Simulation summary

When the Fe-Pt-Ni compound Fe₃Pt₂Ni₃ (P4mm) is calculated with MACE-MPA-0 (machine-learned potential), the wavenumber of the lowest-lying optical phonon at the Brillouin zone centre (negative if imaginary) is 89.95 cm⁻¹.
When AgCoO2 (R-3m) (+4.5% shear strain between [0001] and [11-20]) is calculated with DFT (PBEsol), the wavenumber of the lowest-lying optical phonon at the Brillouin zone centre (negative if imaginary) is 88.83 cm⁻¹.
When C11b tungsten silicide is calculated with DFT (PBE), the wavenumber of the lowest-lying optical phonon at the Brillouin zone centre (negative if imaginary) is 252.3 cm⁻¹.
When the Ru-Ni-Sn compound RuNiSn₈ (I4̄c2) is calculated with SevenNet-0 (machine-learned potential), the wavenumber of the lowest-lying optical phonon at the Brillouin zone centre (negative if imaginary) is 21.03 cm⁻¹.
When WSeTe (P6₃mc) ((0001)-plane biaxial strain: -1.5%) is calculated with PBE+D3(BJ), the wavenumber of the lowest-lying optical phonon at the Brillouin zone centre (negative if imaginary) is 28.35 cm⁻¹ and the mean clamped-ion dielectric constant is 15.24.
When SnSi2C3 (P3m1) (-3% biaxial strain in the (0001) plane, other dimensions held) is calculated with PET-OMAD-S (machine-learned potential), the wavenumber of the lowest-lying optical phonon at the Brillouin zone centre (negative if imaginary) is 111.1 cm⁻¹.
When the Nb-W compound NbW₃ (P2/m) is calculated with DFT (PBE), the wavenumber of the lowest-lying optical phonon at the Brillouin zone centre (negative if imaginary) is 144.5 cm⁻¹.
We ran PET-OMat-S (machine-learned potential) on Ba₂BiSbS₆ (Fm3̄m) and found that its wavenumber of the lowest-lying optical phonon at the Brillouin zone centre (negative if imaginary) is -105.7 cm⁻¹.
We ran MACE-MPA-0 (machine-learned potential) on Ti3Nb2Ru5 (P2/m) and found that its wavenumber of the lowest-lying optical phonon at the Brillouin zone centre (negative if imaginary) is 85.17 cm⁻¹.
We ran PET-OMAD-S (machine-learned potential) on cubic perovskite strontium titanium trioxide ((110)-plane biaxial strain: +1.6%) and found that its wavenumber of the lowest-lying optical phonon at the Brillouin zone centre (negative if imaginary) is -159.7 cm⁻¹.
We ran DFT (PBEsol) on BaI₂ (barium diiodide) (Fm3̄m) and found that its wavenumber of the lowest-lying optical phonon at the Brillouin zone centre (negative if imaginary) is 78.68 cm⁻¹, its mean clamped-ion dielectric constant is 4.015, its directionally averaged long-wavelength refractive index is 2.004 and its optical anisotropy Δn (n_e − n_o) is 0.000.
We ran DFT (PBE) on ScAsO₄ (scandium orthoarsenate) (I4̄) (in the unit cell of AlAsO₄) and found that its wavenumber of the lowest-lying optical phonon at the Brillouin zone centre (negative if imaginary) is 113.7 cm⁻¹.
When the Ag-Ni-Sn compound Ag₂Ni₃Sn₂ (Cm) is calculated with MACE-MPA-0 (machine-learned potential), the wavenumber of the lowest-lying optical phonon at the Brillouin zone centre (negative if imaginary) is 55.43 cm⁻¹.
When the tin silicide SnSi₅ (Imm2) ((001)-plane biaxial strain: -3%) is calculated with PET-OMAD-S (machine-learned potential), the wavenumber of the lowest-lying optical phonon at the Brillouin zone centre (negative if imaginary) is 76.55 cm⁻¹.
When the hafnium niobium oxide Hf₃NbO₈ (Amm2) is calculated with MACE-MPA-0 (machine-learned potential), the wavenumber of the lowest-lying optical phonon at the Brillouin zone centre (negative if imaginary) is 71.85 cm⁻¹.
We ran SevenNet-l3i5 (machine-learned potential) on CrMnAs2 (Pnnm) and found that its wavenumber of the lowest-lying optical phonon at the Brillouin zone centre (negative if imaginary) is -69.95 cm⁻¹.
When the Ba-Ag-Bi compound BaAgBi (P6₃/mmc) (at p = 1 GPa) is calculated with PET-OMat-S (machine-learned potential), the wavenumber of the lowest-lying optical phonon at the Brillouin zone centre (negative if imaginary) is 11.25 cm⁻¹.
We ran PET-MAD-S 1.6 (machine-learned potential) on NaHV₂O₆ (R3) and found that its wavenumber of the lowest-lying optical phonon at the Brillouin zone centre (negative if imaginary) is -1512 cm⁻¹.
When GeZrO₄ (P4̄m2) is calculated with MACE-MPA-0 (machine-learned potential), the wavenumber of the lowest-lying optical phonon at the Brillouin zone centre (negative if imaginary) is -69.07 cm⁻¹.
We ran DFT (PBEsol) on alpha-LiFeO2-type lithium indate ((100)-plane biaxial strain: +2.4%) and found that its wavenumber of the lowest-lying optical phonon at the Brillouin zone centre (negative if imaginary) is 125.3 cm⁻¹, its mean clamped-ion dielectric constant is 4.424 and its directionally averaged long-wavelength refractive index is 2.103.
We ran PET-OMat-S (machine-learned potential) on the cadmium mercury selenide CdHgSe₂ (R3m) and found that its wavenumber of the lowest-lying optical phonon at the Brillouin zone centre (negative if imaginary) is 26.86 cm⁻¹.
We ran DFT (PBEsol) on LiO3Cl (P21/m) and found that its wavenumber of the lowest-lying optical phonon at the Brillouin zone centre (negative if imaginary) is -37.07 cm⁻¹, its mean clamped-ion dielectric constant is 2.479 and its directionally averaged long-wavelength refractive index is 1.574. Experimentally, LiO3Cl (cubic) has a refractive index of 1.64 (at 589 nm).
We ran PET-OMat-S (machine-learned potential) on ZrGe2O6 (C222) and found that its wavenumber of the lowest-lying optical phonon at the Brillouin zone centre (negative if imaginary) is -91.94 cm⁻¹.
When Li3Sb (Fm-3m) is calculated with DFT (PBEsol), the wavenumber of the lowest-lying optical phonon at the Brillouin zone centre (negative if imaginary) is 179.6 cm⁻¹.